Calculated properties

Q: What does HSE06 give for orthorhombic Ti5TaRu6 (space group Immm, orthorhombic)?
A: The N(E) within ~0.4 eV of EF is 0.219 states/eV per atom.